Relaxed structures from a DFT study of these cases:
- an O vacancy with added 2 H near the interface of Al2O3 on GaN(0001)
- an O vacancy near the interface of Al2O3 on GaN(0001)

They can include metastable forms and reference structures, such as a clean host or a free molecule. Learned potentials proposed many of the starting structures, and made any amorphous part.

A periodic cell (Al52Ga75H6N75O78, charge +4), relaxed in r2SCAN:
286
Lattice="11.4785 0 0 -0.4415 11.47 0 -0.3313 -0.3754 23.6772" pbc="T T T"
N 3.403 0.868 0.004
N 5.569 3.224 0
N 8.714 2.443 0.139
N 2.51 3.996 0.098
N 10.927 4.778 0.118
N 7.826 5.484 0.067
N 0.779 10.082 0.084
N 6.513 0.155 0.249
N 0.315 1.679 0.21
N 4.717 6.262 0.195
N 6.929 8.539 0.153
N 3.869 9.334 0.191
N 1.649 7.051 0.274
N 10.016 7.825 0.315
N 9.136 10.878 0.307
Ga 5.14 1.468 0.707
Ga 2.133 2.187 0.725
Ga 7.33 3.721 0.714
Ga 10.454 3.003 0.783
Ga 4.288 4.457 0.78
Ga 1.193 5.229 0.814
Ga 9.555 5.99 0.819
Ga 6.523 6.742 0.803
Ga 5.635 9.813 0.836
Ga 2.529 10.612 0.783
Ga 10.943 11.337 0.833
Ga 8.273 0.716 0.875
Ga 3.44 7.554 0.854
Ga 0.313 8.344 0.868
Ga 8.652 9.074 0.906
N 5.157 1.435 2.689
N 2.084 2.196 2.692
N 10.472 2.969 2.734
N 7.365 3.725 2.703
N 4.279 4.486 2.738
N 2.515 10.611 2.736
N 8.257 0.683 2.8
N 1.194 5.256 2.76
N 9.577 6.008 2.77
N 6.497 6.781 2.757
N 3.403 7.554 2.787
N 0.319 8.322 2.799
N 8.685 9.082 2.826
N 5.614 9.842 2.775
N 10.924 11.369 2.767
Ga 5.609 3.21 3.349
Ga 6.477 0.172 3.378
Ga 3.401 0.93 3.354
Ga 0.321 1.696 3.368
Ga 8.7 2.479 3.378
Ga 2.517 3.972 3.369
Ga 10.908 4.744 3.396
Ga 7.808 5.496 3.382
Ga 4.732 6.267 3.38
Ga 1.637 7.034 3.412
Ga 10.019 7.795 3.405
Ga 6.921 8.561 3.425
Ga 3.84 9.347 3.392
Ga 0.765 10.106 3.416
Ga 9.148 10.874 3.409
N 6.482 0.169 5.336
N 3.387 0.928 5.318
N 0.307 1.693 5.332
N 8.706 2.469 5.341
N 5.606 3.223 5.316
N 2.506 3.982 5.338
N 7.808 5.519 5.348
N 4.725 6.289 5.346
N 10.901 4.748 5.358
N 1.625 7.038 5.371
N 10.016 7.802 5.364
N 6.927 8.578 5.38
N 3.832 9.348 5.352
N 0.749 10.103 5.364
N 9.149 10.869 5.361
Ga 8.259 0.677 5.947
Ga 5.15 1.442 5.936
Ga 7.372 3.732 5.95
Ga 4.279 4.498 5.93
Ga 11.352 -0.086 5.983
Ga 2.066 2.196 5.96
Ga 10.472 2.964 5.981
Ga 1.182 5.251 5.982
Ga 9.575 6.019 5.977
Ga 6.49 6.792 5.976
Ga 3.394 7.562 5.959
Ga 0.297 8.321 5.979
Ga 8.703 9.088 5.984
Ga 5.598 9.86 5.967
Ga 2.508 10.623 5.972
N 8.265 0.669 7.906
N 5.138 1.449 7.894
N 2.057 2.197 7.932
N 7.376 3.738 7.916
N 4.276 4.519 7.9
N 3.379 7.572 7.94
N 0.283 8.32 7.946
N 5.592 9.869 7.941
N 2.493 10.621 7.94
N 11.36 -0.093 7.951
N 10.479 2.961 7.962
N 1.17 5.252 7.973
N 9.565 6.019 7.953
N 6.487 6.814 7.968
N 8.706 9.092 7.962
Ga 6.49 0.205 8.501
Ga 3.382 0.933 8.543
Ga 8.697 2.446 8.525
Ga 5.6 3.23 8.475
Ga 2.527 3.971 8.514
Ga 7.805 5.513 8.549
Ga 4.706 6.299 8.5
Ga 1.605 7.056 8.525
Ga 6.934 8.621 8.538
Ga 3.82 9.366 8.534
Ga 0.31 1.671 8.598
Ga 10.868 4.75 8.591
Ga 10.009 7.794 8.583
Ga 0.738 10.089 8.586
Ga 9.155 10.888 8.569
N 6.475 0.247 10.447
N 5.596 3.251 10.425
N 3.373 0.935 10.52
N 8.691 2.45 10.473
N 2.567 3.97 10.489
N 4.697 6.341 10.53
N 1.603 7.046 10.518
N 3.806 9.372 10.531
N 9.177 10.897 10.532
N 0.312 1.647 10.613
N 10.846 4.761 10.626
N 7.752 5.532 10.558
N 9.993 7.769 10.564
N 6.926 8.667 10.567
N 0.747 10.034 10.57
Ga 5.144 1.5 11.036
Ga 4.328 4.516 11.04
Ga 1.217 5.232 10.989
Ga 6.471 6.877 10.976
Ga 3.341 7.601 11.009
Ga 5.566 9.976 11.036
Ga 10.421 2.916 11.103
Ga 7.352 3.699 11.055
Ga 8.74 9.141 11.113
Ga 8.244 0.674 11.178
Ga 2.082 2.211 11.155
Ga 0.268 8.262 11.197
Ga 2.473 10.636 11.162
Ga -0.109 -0.166 11.265
Ga 9.477 6.038 11.275
H 8.227 0.57 12.712
O 1.418 5.107 12.838
O 4.9 1.744 12.932
O 7.286 3.294 12.872
O 4.972 4.737 12.885
O 5.293 10.349 12.876
O 1.822 2.465 13.03
O 3.367 7.328 13.023
O 8.95 9.033 12.978
O 2.54 10.901 13.037
O 10.368 2.952 13.051
O 8.851 6.195 13.144
O -0.275 10.789 13.102
O 6.174 7.458 13.193
O 0.167 7.906 13.151
Al 4.788 6.331 13.538
Al 0.497 3.654 13.592
H 3.302 8.138 13.579
Al 4.532 0.126 13.707
Al 5.623 3.218 13.763
Al 8.152 7.708 13.805
Al 8.71 2.949 13.882
Al 0.814 6.412 13.856
Al 5.652 9.101 14.003
Al 10.573 9.291 14.016
Al 1.16 11.187 14.26
O -0.37 5.108 14.389
Al 2.711 2.484 14.576
O 8.682 1.384 14.758
Al 9.523 5.754 14.852
O 4.121 3.465 14.98
O 4.281 9.059 15.009
O 5.618 0.329 15.089
O 3.169 0.806 15.067
O 8.794 4.183 15.116
O 9.537 7.661 15.089
O 7.073 8.787 15.059
O 0.554 0.889 15.212
O 0.811 9.689 15.209
O 9.604 10.368 15.241
Al 10.252 0.653 15.294
O 6.631 2.96 15.268
O 1.246 3.347 15.31
O 4.445 6.269 15.312
O 1.471 6.184 15.506
Al 7.07 1.177 15.644
H 5.23 5.975 15.817
O 7.272 6.09 15.913
Al 8.217 9.802 16.083
Al 0.314 4.852 16.18
Al 7.403 4.282 16.326
Al 2.929 6.472 16.372
Al 4.538 0.804 16.529
O 10.349 5.865 16.578
Al 6.828 7.623 16.559
O 7.355 11.169 16.639
Al 0.642 2.031 16.744
Al 4.328 3.832 16.738
Al 4.067 9.126 16.722
O 10.341 1.614 16.771
O 2.579 8.131 16.882
Al 1.061 9.196 16.865
Al 9.771 7.463 17.037
O 6.141 1.432 17.239
O 8.22 8.441 17.227
O 3.765 2.275 17.298
O 5.873 4.429 17.404
O 3.182 5.098 17.411
O 5.333 7.996 17.408
O -0.588 8.782 17.402
O 0.243 3.675 17.522
O 3.965 10.718 17.451
O 8.598 3.954 17.721
Al 9.526 2.494 18.032
O 1.518 1.376 18.142
Al 7.139 0.399 18.155
O 1.547 9.865 18.474
O 8.489 1.248 18.783
O 9.639 6.932 18.82
Al 9.015 5.223 18.939
Al 3.334 2.289 19.039
Al 10.347 9.426 19.032
Al 1.57 -0.009 19.247
Al 5.029 7.645 19.214
O -0.612 11.094 19.247
Al 5.829 4.585 19.26
O 1.575 6.589 19.305
O 8.715 10.137 19.321
O 5.908 10.758 19.261
O 10.586 2.211 19.433
Al 0.353 3.463 19.407
O 2.168 3.63 19.412
Al 2.875 5.289 19.392
O 4.593 5.967 19.387
O 3.692 8.785 19.392
Al 4.085 10.619 19.423
O 3.398 0.564 19.607
O 10.663 4.849 19.59
Al 1.859 8.406 19.624
Al 9.874 0.548 19.705
O 4.812 3.196 19.692
O 7.459 5.117 19.779
Al -0.264 6.6 19.808
O 6.537 8.076 19.905
Al 7.155 9.673 19.879
O 0.01 8.424 19.965
O 1.561 -0.298 21.151
O 0.53 3.568 21.335
O 2.983 5.161 21.306
O 3.938 10.569 21.337
O 9.33 0.629 21.418
O 6.71 2.038 21.364
O 1.961 8.611 21.434
O 3.391 2.257 21.566
Al 5.226 2.894 21.627
O 8.925 3.835 21.596
O 5.74 4.744 21.556
O 10.756 6.322 21.553
O 7.278 9.729 21.633
Al 3.147 0.434 21.741
Al 7.549 5.098 21.747
O 8.012 6.895 21.726
O 4.802 7.619 21.664
O 10.055 9.265 21.758
Al 8.318 2.115 21.942
Al 2.219 3.625 21.892
Al 10.591 4.493 21.902
Al 6.63 8.053 21.915
Al 0.455 9.608 21.855
Al 4.427 5.874 22.028
Al 3.599 8.956 22.026
Al 9.617 7.521 22.177
Al 8.781 10.477 22.175
H 6.219 -0.238 22.905
H -0.036 1.288 22.866
H 1.313 6.703 22.931

A periodic cell (Al52Ga75H6N75O78, charge +4), relaxed in r2SCAN:
286
Lattice="11.4785 0 0 -0.4415 11.47 0 -0.3313 -0.3754 23.6772" pbc="T T T"
N 7.833 5.493 0.033
N 0.785 10.084 0.047
N 8.719 2.452 0.114
N 2.513 4.012 0.09
N 10.933 4.785 0.109
N 6.52 0.166 0.238
N 0.318 1.686 0.193
N 4.728 6.262 0.181
N 6.94 8.546 0.157
N 3.884 9.351 0.195
N 1.661 7.061 0.267
N 10.024 7.832 0.312
N 9.14 10.885 0.307
Ga 5.146 1.484 0.672
Ga 2.136 2.196 0.699
Ga 7.336 3.735 0.675
Ga 2.53 10.625 0.748
Ga 10.455 3.009 0.762
Ga 4.296 4.464 0.764
Ga 1.196 5.243 0.803
Ga 9.552 5.998 0.798
Ga 6.536 6.745 0.783
Ga 3.455 7.566 0.835
Ga 0.321 8.356 0.848
Ga 5.647 9.823 0.83
Ga 10.953 11.337 0.805
Ga 8.279 0.729 0.858
Ga 8.66 9.08 0.898
N 5.158 1.444 2.667
N 2.081 2.203 2.673
N 10.47 2.975 2.719
N 7.364 3.732 2.681
N 4.278 4.492 2.729
N 6.497 6.786 2.748
N 2.514 10.62 2.715
N 10.926 11.374 2.748
N 8.259 0.691 2.789
N 1.192 5.264 2.752
N 9.575 6.014 2.756
N 3.406 7.56 2.777
N 0.32 8.329 2.786
N 8.688 9.088 2.821
N 5.618 9.851 2.773
Ga 3.401 0.937 3.326
Ga 0.318 1.7 3.344
Ga 5.612 3.215 3.328
Ga 2.513 3.977 3.348
Ga 6.478 0.183 3.358
Ga 8.697 2.488 3.359
Ga 10.902 4.75 3.376
Ga 7.808 5.499 3.361
Ga 4.732 6.273 3.366
Ga 1.637 7.043 3.392
Ga 10.02 7.799 3.389
Ga 6.925 8.566 3.407
Ga 3.839 9.357 3.371
Ga 0.765 10.113 3.395
Ga 9.15 10.88 3.391
N 6.479 0.175 5.324
N 3.381 0.934 5.297
N 0.299 1.694 5.313
N 8.699 2.476 5.329
N 5.602 3.226 5.307
N 2.494 3.985 5.324
N 10.888 4.753 5.344
N 7.802 5.521 5.332
N 4.717 6.291 5.349
N 3.829 9.356 5.345
N 0.743 10.106 5.348
N 1.618 7.045 5.359
N 10.009 7.803 5.357
N 6.927 8.582 5.367
N 9.145 10.871 5.351
Ga 8.256 0.682 5.928
Ga 5.142 1.442 5.915
Ga 2.055 2.195 5.936
Ga 7.368 3.74 5.936
Ga 4.266 4.492 5.906
Ga 3.381 7.572 5.937
Ga 5.602 9.864 5.945
Ga 11.348 -0.083 5.97
Ga 10.467 2.966 5.962
Ga 1.167 5.256 5.954
Ga 9.562 6.022 5.97
Ga 6.493 6.798 5.952
Ga 0.288 8.328 5.964
Ga 8.7 9.091 5.978
Ga 2.497 10.632 5.951
N 11.356 -0.097 7.94
N 8.262 0.673 7.89
N 5.123 1.442 7.88
N 2.039 2.194 7.911
N 10.473 2.96 7.943
N 7.364 3.748 7.916
N 4.248 4.502 7.897
N 1.139 5.256 7.949
N 6.482 6.823 7.947
N 3.36 7.583 7.946
N 0.27 8.321 7.936
N 5.6 9.869 7.93
N 2.476 10.632 7.924
N 9.535 6.02 7.954
N 8.7 9.089 7.966
Ga 5.595 3.214 8.442
Ga 4.708 6.294 8.415
Ga 6.489 0.21 8.482
Ga 3.362 0.94 8.539
Ga 8.695 2.449 8.502
Ga 2.47 3.967 8.481
Ga 1.569 7.047 8.502
Ga 6.933 8.617 8.549
Ga 3.821 9.4 8.485
Ga 0.297 1.667 8.592
Ga 10.838 4.749 8.583
Ga 7.775 5.527 8.572
Ga 10.005 7.787 8.588
Ga 0.728 10.085 8.593
Ga 9.152 10.89 8.557
N 6.473 0.265 10.424
N 8.691 2.453 10.449
N 5.578 3.247 10.423
N 4.669 6.309 10.448
N 3.349 0.942 10.515
N 2.488 3.968 10.48
N 1.592 7.033 10.532
N 3.814 9.396 10.503
N 9.181 10.902 10.521
N 0.3 1.643 10.6
N 10.799 4.763 10.599
N 7.676 5.551 10.61
N 10.007 7.748 10.569
N 6.931 8.67 10.605
N 0.742 10.016 10.576
Ga 3.35 7.612 10.746
Ga 4.254 4.504 10.806
Ga 5.121 1.486 11.033
Ga 7.355 3.675 11.03
Ga 1.148 5.236 11.044
Ga 5.575 9.999 11.033
Ga 10.422 2.919 11.1
Ga 6.369 6.921 11.077
Ga 8.775 9.141 11.098
Ga 8.247 0.677 11.153
Ga 2.05 2.204 11.192
Ga 2.46 10.635 11.175
Ga -0.102 -0.165 11.278
Ga 9.437 6.033 11.283
Ga 0.275 8.248 11.273
H 8.24 0.625 12.689
H 6.092 5.055 12.759
O 4.894 1.722 12.915
O 7.279 3.271 12.868
O 1.208 5.103 12.874
O 5.45 7.461 12.933
O 9.208 9.086 12.931
O 5.332 10.387 12.857
O 1.793 2.494 13.05
O 10.356 2.944 13.029
O 5.196 4.805 13.049
O 2.569 10.911 13.028
O -0.19 10.852 13.104
O 8.777 6.203 13.176
O 0.282 7.911 13.198
Al 4.553 0.086 13.72
Al 0.42 3.677 13.701
Al 5.647 3.086 13.829
Al 8.552 7.804 13.846
Al 8.726 2.834 13.853
Al 4.525 6.293 13.903
Al 5.566 8.999 13.866
Al 0.958 6.443 14.063
Al 10.792 9.345 14.061
Al 1.662 -0.21 14.277
O 2.866 6.528 14.347
Al 2.687 2.509 14.589
O 11.046 5.102 14.585
O 8.688 1.282 14.748
O 7.135 8.601 14.762
O 4.123 3.519 14.911
Al 9.356 5.664 14.994
O 5.598 0.421 15.088
O 3.148 0.828 15.057
O 8.868 3.981 15.135
O 9.76 7.604 15.129
O 4.407 9.202 15.063
O 0.535 0.896 15.213
O 0.827 9.745 15.213
O 9.595 10.296 15.24
Al 10.25 0.576 15.34
O 6.648 2.894 15.283
O 1.268 3.344 15.37
O 5.198 6.446 15.54
Al 7.097 1.122 15.669
O 7.647 5.967 15.884
O 0.996 6.416 15.96
Al 8.143 9.717 15.994
H 5.406 5.692 16.149
Al 2.718 6.566 16.186
Al 7.469 4.167 16.327
Al 6.713 7.422 16.313
Al 0.095 4.919 16.351
Al 4.575 0.83 16.557
O 7.298 11.075 16.599
Al 0.625 2.02 16.733
Al 4.284 3.887 16.689
Al 4.148 9.166 16.749
O 10.339 1.51 16.819
O 2.642 8.207 16.842
O 10.033 5.762 16.875
Al 1.092 9.189 16.866
Al 9.757 7.524 17.04
O 8.124 8.326 17.056
O 3.196 5.207 17.203
O 6.194 1.42 17.269
O 3.791 2.316 17.258
O 5.871 4.502 17.294
O 5.459 8.116 17.424
O -0.566 8.811 17.408
O 0.091 3.61 17.536
O 3.99 10.765 17.479
O 8.543 3.827 17.752
O 1.54 1.397 18.136
Al 9.562 2.453 18.063
Al 7.174 0.341 18.155
O 1.589 9.88 18.469
Al 9.101 5.323 18.697
O 8.528 1.18 18.779
O 9.696 7.145 18.909
Al 3.32 2.322 19.002
Al 5.08 7.676 19.131
Al 10.325 9.348 19.06
Al 1.564 -0.01 19.232
Al 5.871 4.638 19.21
O -0.609 11.045 19.245
O 2.163 3.706 19.297
O 4.604 5.997 19.303
O 1.599 6.641 19.303
O 8.706 10.093 19.301
O 5.924 10.751 19.283
Al 0.335 3.496 19.409
Al 2.887 5.351 19.358
O 3.739 8.805 19.388
Al 4.104 10.646 19.419
O 10.605 2.198 19.491
O 10.684 4.932 19.522
O 3.412 0.601 19.61
O 4.825 3.247 19.631
Al 1.922 8.442 19.626
Al 9.9 0.511 19.71
O 7.527 5.199 19.655
Al -0.231 6.66 19.836
Al 7.157 9.651 19.886
O 6.533 8.061 19.956
O 0.087 8.495 20.046
O 1.574 -0.292 21.131
O 6.723 2.074 21.328
O 0.556 3.635 21.304
O 3.019 5.174 21.273
O 3.956 10.598 21.335
O 9.333 0.621 21.418
O 2.02 8.618 21.442
O 3.392 2.301 21.525
O 5.78 4.783 21.477
Al 5.237 2.929 21.56
O 8.945 3.85 21.569
Al 7.592 5.125 21.65
O 10.782 6.34 21.568
O 7.269 9.738 21.644
Al 3.154 0.459 21.698
O 8.027 6.906 21.726
O 4.813 7.628 21.703
O 10.035 9.267 21.751
Al 0.466 9.584 21.787
Al 8.332 2.127 21.908
Al 2.237 3.664 21.89
Al 10.597 4.52 21.896
Al 6.634 8.055 21.909
Al 4.455 5.891 22.01
Al 3.638 8.98 22.026
Al 9.621 7.533 22.17
Al 8.773 10.476 22.174
H -0.036 1.287 22.848
H 6.229 -0.239 22.894
H 1.325 6.718 22.924
N 5.242 2.867 23.642
N 3.076 0.513 23.653

A periodic cell (Al52Ga75H6N75O78, charge +2), relaxed in r2SCAN:
286
Lattice="11.4785 0 0 -0.4415 11.47 0 -0.3313 -0.3754 23.6772" pbc="T T T"
N 7.862 5.499 0.037
N 0.801 10.088 0.041
N 8.741 2.459 0.111
N 2.524 4.009 0.104
N 10.957 4.79 0.137
N 6.964 8.548 0.149
N 6.544 0.169 0.233
N 0.342 1.688 0.196
N 4.75 6.268 0.182
N 3.906 9.362 0.198
N 1.687 7.06 0.256
N 10.052 7.83 0.273
N 9.165 10.881 0.284
Ga 5.169 1.484 0.685
Ga 2.161 2.193 0.721
Ga 7.359 3.738 0.685
Ga 10.477 3.006 0.774
Ga 4.317 4.467 0.769
Ga 1.225 5.246 0.824
Ga 9.575 6.007 0.81
Ga 6.559 6.748 0.785
Ga 3.48 7.571 0.836
Ga 0.345 8.355 0.836
Ga 5.675 9.825 0.833
Ga 2.55 10.628 0.758
Ga 10.973 11.337 0.807
Ga 8.307 0.728 0.85
Ga 8.69 9.076 0.885
N 5.193 1.435 2.671
N 2.12 2.195 2.685
N 10.51 2.966 2.723
N 7.403 3.724 2.68
N 4.314 4.483 2.725
N 6.536 6.779 2.741
N 2.548 10.614 2.716
N 10.963 11.367 2.745
N 8.296 0.683 2.776
N 1.234 5.258 2.758
N 9.617 6.01 2.757
N 3.442 7.554 2.768
N 0.36 8.323 2.77
N 8.73 9.079 2.807
N 5.656 9.845 2.766
Ga 3.439 0.926 3.348
Ga 5.647 3.207 3.338
Ga 6.517 0.174 3.367
Ga 0.359 1.69 3.362
Ga 8.736 2.476 3.368
Ga 2.555 3.969 3.37
Ga 10.947 4.741 3.392
Ga 7.847 5.492 3.368
Ga 4.769 6.265 3.369
Ga 1.678 7.038 3.403
Ga 10.066 7.795 3.395
Ga 6.964 8.559 3.41
Ga 3.876 9.348 3.378
Ga 0.803 10.102 3.408
Ga 9.187 10.874 3.394
N 6.528 0.159 5.318
N 3.43 0.914 5.309
N 0.356 1.679 5.322
N 8.753 2.454 5.325
N 5.651 3.206 5.301
N 2.55 3.968 5.332
N 10.954 4.733 5.347
N 7.858 5.501 5.324
N 4.769 6.272 5.328
N 10.073 7.791 5.347
N 3.875 9.336 5.329
N 9.195 10.863 5.343
N 1.673 7.026 5.351
N 6.974 8.57 5.357
N 0.795 10.087 5.354
Ga 8.3 0.664 5.947
Ga 5.195 1.424 5.936
Ga 7.418 3.716 5.942
Ga 4.324 4.48 5.932
Ga 2.113 2.183 5.97
Ga 10.519 2.948 5.978
Ga 1.235 5.246 5.993
Ga 9.625 6.006 5.964
Ga 6.54 6.778 5.956
Ga 3.44 7.549 5.957
Ga 0.356 8.302 5.992
Ga 8.756 9.075 5.966
Ga 5.637 9.849 5.96
Ga 2.557 10.605 5.981
Ga -0.519 11.37 5.983
N -0.063 -0.114 7.943
N 8.306 0.648 7.902
N 5.185 1.414 7.884
N 2.109 2.175 7.938
N 10.533 2.936 7.949
N 7.428 3.707 7.898
N 4.326 4.481 7.89
N 9.626 5.996 7.923
N 6.555 6.791 7.919
N 3.436 7.543 7.91
N 8.775 9.071 7.925
N 5.629 9.85 7.918
N 2.55 10.591 7.939
N 1.232 5.242 7.974
N 0.361 8.284 7.952
Ga 6.529 0.172 8.526
Ga 8.753 2.423 8.532
Ga 5.653 3.188 8.474
Ga 2.572 3.952 8.535
Ga 7.865 5.486 8.526
Ga 4.769 6.278 8.487
Ga 6.989 8.61 8.493
Ga 3.434 0.901 8.564
Ga 0.361 1.649 8.614
Ga 10.928 4.73 8.585
Ga 1.699 7.035 8.599
Ga 10.076 7.767 8.57
Ga 3.866 9.312 8.575
Ga 0.797 10.062 8.595
Ga 9.205 10.864 8.554
N 5.658 3.172 10.413
N 4.811 6.277 10.432
N 6.519 0.207 10.474
N 3.414 0.895 10.528
N 8.758 2.423 10.477
N 2.605 3.947 10.52
N 7.841 5.486 10.511
N 10.065 7.737 10.538
N 6.995 8.666 10.463
N 3.85 9.301 10.536
N 9.225 10.871 10.503
N 0.358 1.619 10.626
N 10.905 4.729 10.585
N 1.713 7.011 10.59
N 0.796 10.004 10.565
Ga 6.576 6.864 10.898
Ga 7.403 3.669 11.047
Ga 4.403 4.475 10.969
Ga 1.254 5.207 11.043
Ga 5.176 1.443 11.115
Ga 10.487 2.908 11.126
Ga 8.789 9.108 11.064
Ga 5.607 9.916 11.052
Ga 8.297 0.64 11.175
Ga 2.133 2.176 11.19
Ga 0.343 8.225 11.211
Ga 2.534 10.577 11.18
Ga 9.55 6.002 11.251
Ga 3.484 7.524 11.335
Ga -0.512 11.261 11.258
H 8.34 0.563 12.711
O 5.014 4.672 12.811
O 7.332 3.255 12.866
O 1.122 5.052 12.912
O 6.425 7.327 12.851
O 8.97 8.966 12.916
O 5.283 10.209 12.884
O 4.879 1.686 12.982
O 1.864 2.46 13.046
O 2.492 10.891 13.047
O 10.412 3.003 13.091
O 8.96 6.145 13.121
Al 4.893 6.378 13.1
O -0.316 10.715 13.072
O 0.149 7.885 13.152
Al 5.636 3.188 13.74
Al 8.096 7.658 13.667
Al 0.524 3.559 13.764
Al 4.513 -0.115 13.875
Al 8.753 2.899 13.877
Al 0.698 6.418 13.932
Al 5.357 8.861 13.988
Al 10.504 9.224 14.027
Al 1.087 11.119 14.227
Al 2.799 2.421 14.573
H 2.626 5.455 14.701
O 8.687 1.362 14.783
O 4.9 7.06 14.791
O 4.101 3.594 14.932
O -0.368 5.301 14.868
Al 9.277 5.771 14.902
O 6.938 8.698 14.882
O 2.249 6.317 14.952
O 4.14 9.58 15.02
O 5.634 0.47 15.109
O 3.171 0.762 15.134
H 3.973 7.149 15.069
O 9.568 7.654 15.098
O 0.466 0.813 15.156
O 8.901 4.066 15.154
O 0.681 9.651 15.207
O 9.443 10.28 15.185
O 6.622 2.979 15.256
Al 10.183 0.528 15.352
O 1.342 3.185 15.365
O 7.359 6.001 15.553
Al 7.089 1.213 15.671
Al 8.012 9.71 15.988
Al 6.592 7.43 16.242
Al 7.42 4.245 16.288
Al 4.58 0.881 16.546
O 7.304 11.135 16.631
Al 0.615 1.987 16.654
Al 4.329 3.993 16.676
Al -0.326 5.059 16.666
Al 3.968 9.246 16.717
Al 2.195 6.525 16.793
O 10.346 1.402 16.859
O 9.55 5.839 16.92
O 2.482 8.255 16.851
Al 0.911 9.251 16.896
O 0.515 6.503 17.084
Al 9.64 7.623 17.072
O 7.963 8.306 17.093
O 3.816 2.397 17.246
O 6.191 1.493 17.282
O 5.894 4.573 17.346
O 5.24 8.025 17.272
O 3.193 5.228 17.374
O 10.71 8.998 17.424
O -0.082 3.537 17.484
O 3.975 10.821 17.51
O 8.484 3.804 17.753
Al 9.591 2.474 18.029
O 1.531 1.413 18.102
Al 7.175 0.411 18.155
O 1.544 9.924 18.465
Al 9.011 5.358 18.704
O 8.52 1.238 18.804
Al 3.282 2.345 18.943
O 9.68 7.238 18.96
Al 5.048 7.693 19.055
Al 10.267 9.353 19.146
Al 1.536 0.027 19.241
Al 5.87 4.647 19.196
O 2.114 3.702 19.309
O 8.671 10.152 19.341
O 5.912 10.823 19.288
O -0.624 11.054 19.345
Al 0.304 3.508 19.406
O 10.698 4.987 19.366
Al 2.952 5.306 19.431
O 4.639 6.026 19.389
O 1.736 6.665 19.395
O 3.74 8.854 19.357
Al 4.099 10.702 19.408
O 10.596 2.216 19.515
O 3.389 0.647 19.62
Al 1.944 8.482 19.633
Al 9.875 0.539 19.715
O 4.764 3.306 19.654
O 7.509 5.211 19.696
Al -0.194 6.678 19.753
O 6.494 8.108 19.885
Al 7.116 9.698 19.878
O 0.127 8.492 20.016
O 1.585 -0.259 21.155
O 6.726 2.118 21.325
O 0.541 3.679 21.304
O 3.043 5.145 21.314
O 3.968 10.629 21.328
O 9.319 0.637 21.43
O 2.041 8.668 21.448
O 5.791 4.787 21.525
O 10.781 6.32 21.506
O 3.398 2.312 21.573
Al 5.229 2.955 21.578
O 8.967 3.872 21.572
O 7.256 9.743 21.637
Al 3.164 0.483 21.707
Al 7.594 5.132 21.667
O 8.021 6.923 21.704
O 4.824 7.654 21.716
O 10.045 9.267 21.7
Al 0.488 9.613 21.788
Al 8.338 2.146 21.904
Al 2.228 3.658 21.91
Al 10.605 4.537 21.95
Al 6.632 8.065 21.897
Al 4.475 5.909 22.011
Al 3.658 9.012 22.032
Al 9.636 7.524 22.125
Al 8.775 10.477 22.149
H 6.246 -0.235 22.889
H -0.008 1.287 22.852
H 1.354 6.705 22.913
N 3.098 0.514 23.665
N 5.264 2.869 23.655
